First-principles data

crystal & space group & method & result \\
\hline
IrCs$_{2}$BrCl$_{5}$ & #107 & r2SCAN+rVV10 & effective mass of electrons in the (001) plane 16 m_0; electron effective mass m$_{e}$* along the c direction 14 m_0 \\
NaCeC$_{2}$O$_{6}$ & #26 & r2SCAN+U & m$_{e}$* along a 20 m_0; electron effective mass m$_{e}$* along the c direction 48 m_0 \\
SnCa$_{2}$S$_{4}$ & #40 & r2SCAN+rVV10 & electron effective mass m$_{e}$* along the c direction 0.65 m_0; m$_{e}$* along a 0.89 m_0; electron mass parallel to the b-axis 1.0 m_0 \\
Mo$_{2}$LaCaO$_{8}$ & #82 & r2SCAN+U & effective mass of electrons in the (001) plane 3.6 m_0; electron effective mass m$_{e}$* along the c direction 6.4 m_0 \\
C$_{15}$H$_{18}$N$_{2}$O & #1 & r2SCAN+rVV10 & effective mass m$_{n}$* for electrons 4° away from the a axis 1.7 m_0; effective mass of electrons at an angle of 5° to the crystallographic b axis 1.9 m_0 \\
Eu1 Mg3 N4 Si1 & I4$_1$/a, tetragonal & DFT (r2SCAN) & effective mass of electrons in the (001) plane 0.98 m_0; electron effective mass m$_{e}$* along the c direction 0.43 m_0 \\
orthorhombic TiYO$_{3}$ & - & r2SCAN+U & electron effective mass m$_{e}$* along the c direction 2.0 m_0; m$_{e}$* along a 3.6 m_0; electron mass parallel to the b-axis 4.9 m_0 \\
Ni$_{4}$Ti$_{2}$ZrSb$_{4}$ & #121 & DFT (r2SCAN) & effective mass of electrons in the (001) plane 2.2 m_0; electron effective mass m$_{e}$* along the c direction 0.65 m_0 \\
Cs2VW3O12 & R-3m & r2SCAN+U & effective mass of electrons in the (001) plane 2.8 m_0; electron effective mass m$_{e}$* along the c direction 1.2 m_0 \\
Hg$_{2}$CaK$_{3}$F$_{9}$ & #164 & DFT (r2SCAN) & effective mass of electrons in the (001) plane 0.52 m_0; electron effective mass m$_{e}$* along the c direction 0.75 m_0 \\
PaPdPbSe$_{3}$ & #11 & r2SCAN+rVV10 & m$_{e}$* along a 0.87 m_0; electron mass parallel to the b-axis 1.4 m_0; electron effective mass perpendicular to the ab plane 3.0 m_0 \\
MgTi2O2(PO4)2 & Fdd2 & DFT (r2SCAN) & m$_{e}$* along a 5.0 m_0; electron effective mass m$_{e}$* along the c direction 6.3 m_0 \\
C$_{22}$H$_{12}$S & #4 & r2SCAN+rVV10 & electron mass parallel to the b-axis 3.5 m_0; m$_{e}$* along a 5.1 m_0 \\
VCaTlF$_{6}$ & #74 & r2SCAN+U & electron effective mass m$_{e}$* along the c direction 33 m_0; m$_{e}$* along a 40 m_0 \\
VTl$_{2}$IBr$_{5}$ & #44 & r2SCAN+U+rVV10 & m$_{e}$* along a 0.92 m_0; electron mass parallel to the b-axis 1.9 m_0 \\
Ag4(SeO4)I2 & Pna21 & DFT (r2SCAN) & m$_{e}$* along a 0.24 m_0; electron mass parallel to the b-axis 0.25 m_0; electron effective mass m$_{e}$* along the c direction 0.27 m_0 \\
Cu2MoS4 & P-42m & r2SCAN+rVV10 & effective mass of electrons in the (001) plane 1.6 m_0; electron effective mass m$_{e}$* along the c direction 0.86 m_0 \\
ordered K$_{0.5}$Na$_{0.5}$AgSe & #164 & r2SCAN+rVV10 & effective mass of electrons in the (001) plane 0.073 m_0; electron effective mass m$_{e}$* along the c direction 0.31 m_0 \\
Ac$_{4}$O$_{2}$S$_{3}$F$_{2}$ & #164 & DFT (r2SCAN) & effective mass of electrons in the (001) plane 0.68 m_0; electron effective mass m$_{e}$* along the c direction 1.5 m_0 \\
NaAt·2H$_{2}$O & #2 & r2SCAN+rVV10 & effective mass m$_{n}$* for electrons 14° away from the a axis 0.31 m_0; electron m* at 14° relative to the a–b plane normal 0.33 m_0; effective mass of electrons at an angle of 18° to the crystallographic b axis 0.37 m_0 \\
Al$_{2}$GaTlCl$_{8}$ & #164 & r2SCAN+rVV10 & effective mass of electrons in the (001) plane 0.62 m_0; electron effective mass m$_{e}$* along the c direction 8.0 m_0 \\
Al$_{2}$MnTe$_{4}$ & #121 & r2SCAN+rVV10 & effective mass of electrons in the (001) plane 0.85 m_0; electron effective mass m$_{e}$* along the c direction 0.47 m_0 \\
YSe$_{2}$O$_{6}$ & #14 & DFT (r2SCAN) & electron mass parallel to the b-axis 5.2 m_0; electron m* at 11° relative to the a–b plane normal 11 m_0; effective mass m$_{n}$* for electrons 11° away from the a axis 37 m_0 \\
HgLaRbS$_{3}$ & #63 & r2SCAN+rVV10 & m$_{e}$* along a 0.29 m_0; electron effective mass m$_{e}$* along the c direction 0.32 m_0; electron mass parallel to the b-axis 0.53 m_0 \\